| Crystal | Symmetry | Case | Theory | Remark | Result |
|---|---|---|---|---|---|
| diffusion of the Al self-interstitial along the coincidence interface of RuAl(110) with N-terminated TiN(111) | - | matched at 13:21 surface cells, rotated by 11.3°, TiN strained by 1.7% and -1.2% | PBEsol | the same calculation in r2SCAN missed its lab check; an idealized interface | migration activation energy Ea,m parallel to [001] 1.77 eV; migration activation energy Ea,m parallel to [1-10] 1.77 eV |
| wurtzite gallium nitride | P6_3mc | substitutional Sr impurity at the Ga site, charge 0, spin 1/2, about Cs symmetry, nucleus: Ga with 4 N at 1.92 to 1.96 Å, 1.96 Å from the atom with the most spin, mean of 2 alike | HSE06 | the isotropic part lacks core polarization | Fermi contact term for ⁶⁹Ga -85.2 MHz; ⁶⁹Ga anisotropic hyperfine parameter b (A∥ = a + 2b) -1.25 MHz |
| amorphous GaZnO_x (Ga/Zn = 2/1) | - | O atom (bonded to 2 Ga and 1 Zn; 1.60 Å from the defect) at interstitial H (charge +1; as a hydroxyl; nearest metals Ga at 2.3 Å, Zn at 2.4 Å, Ga at 2.5 Å, Ga at 2.5 Å and Zn at 2.6 Å) | HSE06 on r2SCAN geometries | such values missed their lab check; a learned potential made the glass; the sign means little, as η is near 1 | oxygen-17 quadrupolar coupling C_Q -3.98 MHz |
| diamond cubic silicon | - | complex of a substitutional Te impurity and a lattice vacancy, charge 0, spin 1, about C3v symmetry, nucleus: Si with 4 Si at 2.36 Å, 3.95 Å from the atom with the most spin, mean of 3 alike | PBEsol on HSE06 geometries | the ground state is unsure; the isotropic part lacks core polarization | isotropic hyperfine interaction with the ²⁹Si nucleus -8.86 MHz; anisotropic part b of the silicon-29 hyperfine interaction (where A∥ = a + 2b) -1.47 MHz |
| bare β-Ga2O3 (010) surface | - | F atom (in F5W; bonded to W; F-W 1.86 Å) of reacted WF6 (split into F5W (on Ga and O) and F (on Ga)), coverage 0.73 per nm² | HSE06 ΔSCF on r2SCAN+rVV10 geometries | not checked against measurements; the surface is metastable, as it has a lower form; other products may be lower; less sure, as electrons probably drifted into a level that the hole pulls down | F 1s binding energy minus that of F bonded to W in gaseous WF6 -2.76 eV |
| (NH2 + H)/AlN(10-10) at full coverage (one NH2 atop each surface Al, one H atop each surface N) | - | band of the antisymmetric N-H stretch of hydrogen-bonded NH2 bonded to Al (2 modes per cell) at the reacting site after the step N-H* + N-Hf(NH2)3* → (N)2Hf(NH2)2* + NH3 (earlier: HfCl4 binds at N-H and loses Cl as HCl, then NH3 replaces the grafted group's Cl with NH2, releasing HCl (three times)), 0.9 nm² cell | PBEsol | the product may have lower forms | d_avg of the bonds involved in the stretching mode 1.022 Å |
| surface reaction Mo(CH2CHCHCH2)3(ads) + O(ads) → Mo(CH2CHCHCH2)2(ads) + CH2CHCH(CH2)O(ads) on Mo(110) bearing 9.1 preadsorbed O per nm² | - | 1.75 nm² cell | harmonic transition-state theory on r2SCAN+rVV10//rev-vdW-DF2 | the same calculation in rev-vdW-DF2 missed its lab check on clean surfaces' barriers; the barrier may be too high, as the path starts above the reactants' lowest state; the layer rearranges into a higher form than its reference, and a lower one may exist; only an estimate, as no saddle converged; may be too fast, as any rise to the separated fragments isn't counted | log10 of the forward rate constant in site⁻¹ s⁻¹ at 200 °C and unit coverages -24.7; log10 of the forward rate constant in site⁻¹ s⁻¹ at 300 °C and unit coverages -17.7; log10 of the forward rate constant in site⁻¹ s⁻¹ at 400 °C and unit coverages -12.8 |
| amorphous In-Ga-Zn oxide (In:Ga:Zn = 5:1:6) | - | Zn atom (bonded to 4 O; 3.54 Å from the defect) at an O vacancy with one H 3.7 Å away (charge -1; as H on metal; the missing O was bonded to 2 In and 2 Zn; the metals nearest to the vacant site are Zn at 1.8 Å, In at 2.0 Å, Zn at 2.3 Å, In at 2.7 Å and In at 3.4 Å) | HSE06 on r2SCAN geometries | such values missed their lab check; a learned potential made the glass; it may ionize in a larger cell; metals trap two of the electrons, and in HSE06 such forms are almost never as stable as charge +1 | nuclear quadrupole coupling constant C_Q of ⁶⁷Zn 13.7 MHz |
| reaction HBr + AlCl2(SbH2)(H2O) → AlBrCl2(H2O) + SbH3 in aqueous solution | - | undissociated molecules at 1 mol/L in pure water, no explicit solvent | LC-ωPBE-D3(BJ)/SMD//B3LYP-D4 | checked against only a few measurements | reaction Gibbs energy ΔrG at 25 °C -104.2 kJ mol⁻¹ |
| reaction Ir(C2H4)2(Cp)* + H* → Ir(C2H4)2* + CpH* on Ir(100) | - | - | RPBE//rev-vdW-DF2 | only an estimate, as no saddle converged | activation barrier with respect to the separately adsorbed reactants 0.41 eV |
| SiO2(101) surface in the α-cristobalite phase with a silanol number of 4.9 OH/nm² (single silanols) | - | etch step (*NH)Si(CH3)3 + HF(g) + H2O(g) → *NH2 + H2O(g) + SiF(CH3)3(g) (HF breaking the last Si-N back bond, with H2O as the proton's relay), 1.63 nm² cell | HSE06-D3(BJ)//r2SCAN+rVV10 with a ωB97M-V cluster correction | not checked against measurements; a proton is already shared or passed in the adsorbed state | energy change on co-adsorbing the two unreacted molecules (negative means bound) -1.44 eV |
| zircon-type ZrSiO4 | - | complex of a substitutional P impurity at the Si site and a substitutional P impurity at the Si site, charge +1, spin 1/2, about Cs symmetry, nucleus: P with 4 O at 1.53 to 1.55 Å, part of the defect, 3.02 Å from the atom with the most spin | r2SCAN on HSE06 geometries | this charge is never the stable one; the isotropic part lacks core polarization | A_iso(³¹P) 0.48 MHz; ³¹P anisotropic hyperfine coupling constant b (A∥ = a + 2b) 0.64 MHz |
| hexagonal La2O3 | P-3m1 | C on O's site, net spin 2 μB at charge 0 and 1 μB at charge -1 | r2SCAN + one-dimensional multiphonon theory with HSE06 coupling | the host also self-traps holes; from an extrapolated curve; other routes probably dominate; such values missed their lab check badly, and real capture can be far faster | direct multiphonon hole capture cross-section at 300 K, charge state -1 1.9e-23 cm² |
| O vacancy with 2 N in place of 2 O beside it near the interface of amorphous ZrO2 on amorphous Al2O3 | - | 0.1 Å into the amorphous Al2O3 from interface 1 | HISS | one site in one model; a metastable level in HSE06; involves a charge at which two N have bonded as N2 or its anion; a nearby site is lower; a lower state of another sort isn't counted; includes a wider rearrangement of the stack; an unsure charge correction; the same calculation in HSE06 missed its lab check | trap energy ET − EV for the +6/+5 transition, with respect to the a-ZrO2 valence band 2.79 eV |
| an α-In2Se3-type monolayer of GaInS3 (S-Ga-S-In-S from the bottom) | - | the polar form is the one with its fourfold metal below, uniform polarization reversal at fixed lattice, starting with the fourfold metal below and sixfold above, s is the path length over all atoms | r2SCAN+rVV10 | not checked against measurements | electrostatic potential difference Δφ at reaction coordinate s = 4.26 Å, vacuum above minus below 1.37 V |
| monoclinic HfO2 | P21/c | C on O's site next to Nb on Hf's site, charge +2, spin 1/2, on the O site with 3 Hf at a mean 2.08 Å, about C1 symmetry, nucleus: O with 1 C at 1.40 Å, 1 Nb at 2.19 Å and 2 Hf at 2.23 to 2.24 Å, 1.4 Å from the atom with the most spin | HSE06 | - | principal component of A(¹⁷O) with the smallest absolute value 1.13 MHz; ¹⁷O A-tensor eigenvalue of intermediate magnitude 3.50 MHz; largest-magnitude principal value of the ¹⁷O hyperfine tensor -35.6 MHz; core spin-polarisation contribution to A_iso(¹⁷O) 9.49 MHz |